We ran DFT-r2SCAN on the Bi-N pair (Bi_Ge–N_Ge) in germanium (Ge) (at the measured lattice, charge 0, C3v symmetry, local vibrational mode: the only one, 2-fold degenerate) and found that its mode kinetic energy fraction on the defect N is 0.92, its maximum kinetic energy distribution (KED) fraction among the 3 germanium atoms 1.96 Å from the defect's nitrogen is 0.03, its mode KE fraction on one Ge at 1.96 Å from defect N (2nd highest of 3 values) is 0.03 and its squared amplitude of the normalised mass-weighted eigenvector on a Ge atom 1.96 Å from the defect N, 3rd largest of 3 such values is 0.03. We ran DFT-r2SCAN on the Mg-N pair (Mg_Ga–N_P) in gallium phosphide (GaP) (charge -1, C3v symmetry, local vibrational mode: the highest of 3, 2-fold degenerate) and found that its mode kinetic energy fraction on the defect N is 0.92. When C on Al's site next to Cl on O's site in alpha-Al2O3 [R-3c] (charge 0, C1 symmetry, local vibrational mode: the 2nd highest of 2, an asymmetric O-C-O stretch) is calculated with DFT-r2SCAN, the mode kinetic energy fraction on the defect C is 0.54, the modal KE fraction (O neighbour, 1.41 Å from defect C) is 0.18, the modal KE fraction (O neighbour, 1.38 Å from defect C) is 0.05 and the angle of the mode eigenvector to the crystallographic c axis at the defect's carbon atom is 71 degrees. When the B-Ga pair (B_Si–Ga_Si) in 4H-silicon carbide (4H polytype, charge -1, C1 symmetry, local vibrational mode: the 3rd highest of 3, in a phonon gap) is calculated with DFT-r2SCAN, the mode KE fraction on one C (1.68 Å from defect B) is 0.32, the mode kinetic energy fraction on the defect B is 0.16, the mode KE fraction on one C (1.85 Å from defect B) is 0.13, the mode KE fraction on one nearby Si is 0.07, the mode KE fraction on one C (1.76 Å from defect B) is 0.03 and the mode KE fraction on one C (1.75 Å from defect B) is 0.02. We ran DFT-r2SCAN on P on In's site next to P on In's site in zinc-blende InP [F-43m] (charge +2, Cs symmetry, local vibrational mode: the 6th highest of 12 found about its light atoms, mostly of atoms other than the defect's P and P, in a phonon gap) (remark: the defect has a further local mode, which wasn't calculated; further local modes may be missing; may depend on the cell's size and k-points) and found that its modal kinetic energy fraction (one P at 2.23 Å from the defect P) is 0.03. When the Al-N pair (Al_Ga–N_i) in gallium nitride (GaN) (charge +3, C3v symmetry, local vibrational mode: the 6th highest of 6, shared by the defect's Al and N, 2-fold degenerate, in a phonon gap) is calculated with DFT-r2SCAN, the mode kinetic energy fraction on the defect Al is 0.45, the mode kinetic energy fraction on the defect N is 0.17, the kinetic energy distribution (KED) fraction for the most strongly contributing of 3 N atoms located 1.86 Å from the defect Al is 0.05, the mode kinetic energy fraction on N at 1.86 Å from the defect Al atom (2nd highest value among 3 such neighbors) is 0.05, the mode kinetic energy fraction on N at 1.86 Å from the defect Al atom (3rd highest value among 3 such neighbors) is 0.05 and the mode kinetic energy fraction on N at 1.12 Å from the defect's N is 0.04. We ran DFT-r2SCAN on the N-N pair (N_Se–N_Se) in 2H-tungsten diselenide (2H polytype, at the measured lattice, charge 0, Cs symmetry, local vibrational mode: the 8th highest of 8, mostly of atoms other than the defect's N and N, in a phonon gap) and found that its modal KE fraction (nearby Se, 2nd highest value of 3) is 0.03 and its fraction of the mode's kinetic energy on a nearby Se atom (3rd largest contribution among 3 such atoms) is 0.03. We ran DFT-r2SCAN on C on N's site next to Sc on Al's site in wurtzite AlN [P63mc] (charge +3, C1 symmetry, local vibrational mode: the only one, mainly a stretch of N-C) and found that its mode kinetic energy fraction on the defect C is 0.56, its modal KE fraction (N neighbour, 1.38 Å from defect C) is 0.41 and its angle of the mode eigenvector to the crystallographic c axis at the defect's carbon atom is 32 degrees. When the N-Si pair (N_O–Si_In) in bixbyite indium(III) oxide (charge +4, C1 symmetry, local vibrational mode: the 4th highest of 6 found about its light atoms) is calculated with DFT-r2SCAN (remark: the defect has a further local mode, which wasn't calculated), the modal KE fraction (O neighbour, 1.65 Å from defect Si) is 0.55, the mode kinetic energy fraction on the defect Si is 0.18, the modal KE fraction (O neighbour, 1.64 Å from defect Si) is 0.13, the modal KE fraction (O neighbour, 1.61 Å from defect Si) is 0.07 and the mode kinetic energy fraction on the defect N is 0.04. When the Al-Sr pair (Al_La–Sr_La) in hexagonal lanthana [P-3m1] (charge -1, C1 but nearly Cs symmetry, local vibrational mode: the 3rd highest of 4) is calculated with DFT-r2SCAN, the mode kinetic energy fraction on the defect Al is 0.42, the KE(O)/KE(mode) for O at 1.80 Å from defect Al (higher ratio of 2 such atoms) is 0.30, the kinetic energy distribution (KED) fraction for the more weakly contributing of 2 O atoms located 1.80 Å from the defect Al is 0.21 and the angle of the mode eigenvector to the crystallographic c axis at the defect's aluminum atom is 89 degrees. We ran DFT-r2SCAN on O on S's site next to P on S's site in 2H-MoS2 [P63/mmc] (2H polytype, at the measured lattice, charge -1, C3v symmetry, local vibrational mode: the 3rd highest of 3, mostly of atoms other than the defect's O and P, in a phonon gap) and found that its maximum kinetic energy distribution (KED) fraction among the 3 molybdenum atoms 2.06 Å from the defect's oxygen is 0.20, its mode KE fraction on one Mo at 2.06 Å from defect O (2nd highest of 3 values) is 0.19, its squared amplitude of the normalised mass-weighted eigenvector on a Mo atom 2.06 Å from the defect O, 3rd largest of 3 such values is 0.17 and its mode kinetic energy fraction on the defect P is 0.03. When the N-N pair (N_S–N_S) in 2H-tungsten disulfide (2H polytype, at the measured lattice, charge 0, Cs symmetry, local vibrational mode: the 2nd highest of 8, shared by the defect's N and N) is calculated with DFT-r2SCAN, the proportion of the vibrational mode's kinetic energy carried by one atom of the defect's nitrogen pair is 0.52, the modal KE fraction on the other defect N is 0.45 and the angle of the mode eigenvector to the crystallographic c axis at one of the defect's two nitrogen atoms is 71 degrees.